Relaxed structures from a DFT study of CH3CH2CH2CH2 adsorbed on Al/Ru-terminated RuAl(110)

They can include metastable forms and reference structures, such as a clean host or a free molecule. Learned potentials proposed many of the starting structures, and made any amorphous part.

A slab (Al32C4H9Ru32), relaxed in rev-vdW-DF2 with the first 32 atoms held:
77
Lattice="10.3674 0 0 -3.4558 9.7744 0 0 0 25" pbc="T T F"
Ru 0.864 1.222 6
Al 3.456 1.222 6
Ru 6.048 1.222 6
Al 8.639 1.222 6
Al 0 3.665 6
Ru 2.592 3.665 6
Al 5.184 3.665 6
Ru 7.776 3.665 6
Ru -0.864 6.109 6
Al 1.728 6.109 6
Ru 4.32 6.109 6
Al 6.912 6.109 6
Al -1.728 8.553 6
Ru 0.864 8.553 6
Al 3.456 8.553 6
Ru 6.048 8.553 6
Al 0 0 8.116
Ru 2.592 0 8.116
Al 5.184 0 8.116
Ru 7.776 0 8.116
Ru -0.864 2.444 8.116
Al 1.728 2.444 8.116
Ru 4.32 2.444 8.116
Al 6.912 2.444 8.116
Al -1.728 4.887 8.116
Ru 0.864 4.887 8.116
Al 3.456 4.887 8.116
Ru 6.048 4.887 8.116
Ru -2.592 7.331 8.116
Al 0 7.331 8.116
Ru 2.592 7.331 8.116
Al 5.184 7.331 8.116
Ru 0.854 1.227 10.205
Al 3.455 1.214 10.21
Ru 6.05 1.225 10.212
Al 8.645 1.226 10.229
Al 0.008 3.672 10.247
Ru 2.594 3.669 10.205
Al 5.189 3.672 10.207
Ru 7.779 3.658 10.202
Ru -0.863 6.108 10.214
Al 1.707 6.094 10.24
Ru 4.311 6.12 10.198
Al 6.901 6.107 10.209
Ru 0.868 8.545 10.209
Al -1.725 8.56 10.209
Al 3.455 8.557 10.225
Ru 6.048 8.552 10.211
Ru 7.788 -0.001 12.304
Al 1.787 2.421 12.281
Ru 4.362 2.431 12.287
Al 6.955 2.452 12.339
Al 3.448 4.866 12.296
Ru 6.022 4.888 12.303
Al 8.576 4.93 12.263
Al -0.008 7.329 12.329
Ru 2.592 7.314 12.303
Al 5.169 7.329 12.343
Ru 7.753 7.362 12.292
Ru -0.853 9.763 12.305
Al 1.745 9.756 12.348
Al 0.005 0.031 12.352
Ru -0.81 2.458 12.382
Ru 0.811 4.88 12.512
C -0.502 4.048 14.097
H 1.612 4.962 14.112
H -0.715 2.921 14.274
H -1.387 4.584 14.491
C 0.73 4.499 14.828
H 1.298 3.652 15.246
H 2.274 6.812 15.349
H -0.187 6.35 15.431
C 0.525 5.62 15.851
C 1.825 6.321 16.231
H 2.565 5.611 16.633
H 0.048 5.182 16.745
H 1.651 7.097 16.99

A slab (Al32C4H9Ru32), relaxed in rev-vdW-DF2 with the first 32 atoms held:
77
Lattice="10.3674 0 0 -3.4558 9.7744 0 0 0 25" pbc="T T F"
Ru 0.864 1.222 6
Al 3.456 1.222 6
Ru 6.048 1.222 6
Al 8.639 1.222 6
Al 0 3.665 6
Ru 2.592 3.665 6
Al 5.184 3.665 6
Ru 7.776 3.665 6
Ru -0.864 6.109 6
Al 1.728 6.109 6
Ru 4.32 6.109 6
Al 6.912 6.109 6
Al -1.728 8.553 6
Ru 0.864 8.553 6
Al 3.456 8.553 6
Ru 6.048 8.553 6
Al 0 0 8.116
Ru 2.592 0 8.116
Al 5.184 0 8.116
Ru 7.776 0 8.116
Ru -0.864 2.444 8.116
Al 1.728 2.444 8.116
Ru 4.32 2.444 8.116
Al 6.912 2.444 8.116
Al -1.728 4.887 8.116
Ru 0.864 4.887 8.116
Al 3.456 4.887 8.116
Ru 6.048 4.887 8.116
Ru -2.592 7.331 8.116
Al 0 7.331 8.116
Ru 2.592 7.331 8.116
Al 5.184 7.331 8.116
Ru 0.873 1.22 10.209
Al 3.463 1.246 10.24
Ru 6.045 1.219 10.205
Al 8.648 1.225 10.21
Al -0.006 3.659 10.209
Ru 2.593 3.665 10.214
Al 5.18 3.655 10.247
Ru 7.767 3.673 10.205
Ru -0.863 6.109 10.211
Al 1.726 6.12 10.209
Ru 4.328 6.108 10.202
Al 6.91 6.103 10.229
Al 3.451 8.546 10.207
Ru 6.046 8.55 10.212
Al -1.732 8.551 10.225
Ru 0.85 8.558 10.198
Ru 2.608 0.006 12.303
Al 5.202 0.014 12.296
Ru -0.849 2.437 12.305
Al 6.953 2.395 12.281
Al 1.728 2.452 12.329
Ru 0.827 4.898 12.292
Al 3.394 4.933 12.263
Ru -2.587 7.319 12.304
Al -0.003 7.346 12.343
Al 5.19 7.287 12.339
Ru 2.583 7.354 12.303
Ru 4.346 9.738 12.286
Al -3.432 9.764 12.348
Ru 6.053 4.831 12.381
Al 8.612 4.872 12.353
Ru 4.31 2.495 12.512
H 4.506 1.714 14.111
C 4.653 4.013 14.096
H 5.644 4.59 14.272
H 3.852 4.668 14.489
C 4.64 2.702 14.827
H 5.628 2.452 15.248
H 2.965 0.476 15.334
H 2.588 2.95 15.427
C 3.513 2.518 15.847
C 3.28 1.058 16.22
H 4.196 0.592 16.618
H 3.766 3.11 16.744
H 2.492 0.961 16.979

A slab (Al32C4H9Ru32), relaxed in rev-vdW-DF2 with the first 32 atoms held:
77
Lattice="10.3674 0 0 -3.4558 9.7744 0 0 0 25" pbc="T T F"
Ru 0.864 1.222 6
Al 3.456 1.222 6
Ru 6.048 1.222 6
Al 8.639 1.222 6
Al 0 3.665 6
Ru 2.592 3.665 6
Al 5.184 3.665 6
Ru 7.776 3.665 6
Ru -0.864 6.109 6
Al 1.728 6.109 6
Ru 4.32 6.109 6
Al 6.912 6.109 6
Al -1.728 8.553 6
Ru 0.864 8.553 6
Al 3.456 8.553 6
Ru 6.048 8.553 6
Al 0 0 8.116
Ru 2.592 0 8.116
Al 5.184 0 8.116
Ru 7.776 0 8.116
Ru -0.864 2.444 8.116
Al 1.728 2.444 8.116
Ru 4.32 2.444 8.116
Al 6.912 2.444 8.116
Al -1.728 4.887 8.116
Ru 0.864 4.887 8.116
Al 3.456 4.887 8.116
Ru 6.048 4.887 8.116
Ru -2.592 7.331 8.116
Al 0 7.331 8.116
Ru 2.592 7.331 8.116
Al 5.184 7.331 8.116
Ru 0.864 1.222 10.216
Al 3.433 1.204 10.241
Ru 6.037 1.234 10.197
Al 8.628 1.219 10.209
Al 0.004 3.674 10.209
Ru 2.597 3.656 10.21
Al 5.184 3.673 10.223
Ru 7.777 3.663 10.21
Ru -0.876 6.115 10.204
Al 1.727 6.099 10.209
Ru 4.32 6.113 10.211
Al 6.915 6.111 10.227
Ru 6.053 8.545 10.203
Ru 0.868 8.556 10.205
Al 3.462 8.562 10.207
Al -1.718 8.562 10.251
Ru 7.75 0.003 12.304
Al 10.308 0.042 12.266
Al 1.72 2.438 12.336
Ru 4.32 2.43 12.296
Al 6.897 2.443 12.341
Ru 9.481 2.474 12.291
Al -1.723 4.915 12.348
Ru 0.875 4.875 12.304
Al 3.471 4.872 12.347
Ru 6.058 4.887 12.305
Al 0.057 7.307 12.272
Ru 2.632 7.321 12.287
Al 5.223 7.341 12.338
Al 1.719 9.758 12.296
Ru -2.541 7.34 12.379
Ru -0.911 9.762 12.526
C -2.254 8.93 14.087
H 3.315 0.041 14.173
H -2.49 7.806 14.265
H -3.139 9.473 14.471
C -1.023 9.335 14.856
H -0.204 7.341 14.982
H 1.753 8.873 15.306
H 2.218 0.425 15.504
C -0.303 8.231 15.631
C 1.069 8.652 16.144
H -0.956 7.932 16.47
H 1.53 7.851 16.739
H 1.005 9.552 16.774

A slab (Al32C4H9Ru32), relaxed in rev-vdW-DF2 with the first 32 atoms held:
77
Lattice="10.3674 0 0 -3.4558 9.7744 0 0 0 25" pbc="T T F"
Ru 0.864 1.222 6
Al 3.456 1.222 6
Ru 6.048 1.222 6
Al 8.639 1.222 6
Al 0 3.665 6
Ru 2.592 3.665 6
Al 5.184 3.665 6
Ru 7.776 3.665 6
Ru -0.864 6.109 6
Al 1.728 6.109 6
Ru 4.32 6.109 6
Al 6.912 6.109 6
Al -1.728 8.553 6
Ru 0.864 8.553 6
Al 3.456 8.553 6
Ru 6.048 8.553 6
Al 0 0 8.116
Ru 2.592 0 8.116
Al 5.184 0 8.116
Ru 7.776 0 8.116
Ru -0.864 2.444 8.116
Al 1.728 2.444 8.116
Ru 4.32 2.444 8.116
Al 6.912 2.444 8.116
Al -1.728 4.887 8.116
Ru 0.864 4.887 8.116
Al 3.456 4.887 8.116
Ru 6.048 4.887 8.116
Ru -2.592 7.331 8.116
Al 0 7.331 8.116
Ru 2.592 7.331 8.116
Al 5.184 7.331 8.116
Ru 0.866 1.221 10.206
Al 3.444 1.217 10.221
Ru 6.039 1.227 10.21
Al 8.634 1.218 10.21
Al 0.001 3.666 10.224
Ru 2.588 3.67 10.218
Al 5.179 3.67 10.218
Ru 7.772 3.66 10.2
Ru -0.869 6.111 10.205
Al 1.727 6.104 10.218
Ru 4.317 6.112 10.207
Al 6.916 6.111 10.22
Ru 6.053 8.544 10.204
Al -1.731 8.557 10.249
Ru 0.868 8.559 10.203
Al 3.462 8.563 10.206
Al 5.176 0.005 12.332
Ru 7.761 0.004 12.305
Al 10.344 0.004 12.289
Al 1.704 2.413 12.346
Ru 4.293 2.442 12.299
Ru 9.48 2.432 12.297
Al 6.881 2.456 12.342
Ru 0.888 4.875 12.336
Al 3.474 4.888 12.341
Ru 6.051 4.903 12.303
Al 8.638 4.867 12.301
Al 0.053 7.319 12.261
Ru 2.639 7.341 12.285
Al 5.235 7.35 12.334
Ru -2.535 7.318 12.398
Ru -0.872 9.753 12.396
C -1.118 8.078 14.056
H 0.345 5.524 14.251
H -1.114 9.208 14.279
H -2.166 7.781 14.379
H 0.885 7.858 14.905
C -0.135 7.472 15.094
C -0.078 5.954 15.214
H -1.094 5.532 15.294
H -0.43 7.87 16.085
H 1.839 5.859 16.233
H 0.859 4.382 16.387
C 0.813 5.48 16.355
H 0.431 5.836 17.325
